According to PBEsol+DMFT, the cubic Mn-Rh-Pt-Al compound MnRhPtAl(110) surface in #216 (thickness t = 4.3 Å) has a largest paramagnetic-state d-shell local moment at long times of 4.068 Bohr magnetons and a maximum equal-time d-shell moment of 4.152 Bohr magnetons.
According to PBEsol+DMFT, hexagonal barium manganese arsenide (BaMn3As3) in #176 has a largest paramagnetic-state d-shell local moment at long times of 0.756 Bohr magnetons, a maximum equal-time d-shell moment of 2.120 Bohr magnetons and a quasiparticle mass renormalisation of 1.863.
At the PBEsol+DMFT level, monoclinic Mn-Fe compound Mn3Fe4 in #12 shows a largest paramagnetic-state d-shell local moment at long times of 1.577 Bohr magnetons and a maximum equal-time d-shell moment of 2.495 Bohr magnetons.
At the PBEsol+DMFT level, the (111) surface of Ni6In2N in Fm-3m (4.3 Å film) shows a largest paramagnetic-state d-shell local moment at long times of 0.209 Bohr magnetons, a maximum equal-time d-shell moment of 1.051 Bohr magnetons and a quasiparticle mass renormalisation of 1.875.